Within HSE06@PBE, the (001) surface of GeSi2 (C2/c) (16.2 Å film, hydrogen-capped) is found to have an IP of 4.73 eV.